## Ni3Pb4 (space group R-3m)
MACE-MPA-0 (machine-learned potential) results
bulk modulus: 69 GPa

## iron indium nitride (Fe7InN2) (space group #123)
MACE-MPA-0 (machine-learned potential) results
remark: without LO-TO splitting
maximum zone-center phonon frequency (no LO-TO splitting): 537 1/cm

## C6H4F4Br2P2 (space group #2), at 1.5 GPa
DFT (LDA) results
mean atomic volume: 12.8 Å³ per atom

## Sr4CaZn intermetallic (space group #123), -1.2% (001) biaxial strain
DFT-r2SCAN results
a-axis length: 3.982 Å
unit-cell parameter c: 16.61 Å
density: 2.874 g cm⁻³
mean distance to the closest neighbouring atom: 3.680 Å
shortest Ca–neighbor distance in the first coordination shell: 3.982 Å
longest center-to-vertex distance in the Ca coordination polyhedron: 4.155 Å